First-principles data

compound; space group; functional; remark; top optical phonon [cm⁻¹]
WNbSi4; Cmme; PET-OMAD-S (machine-learned potential); without LO-TO splitting; 386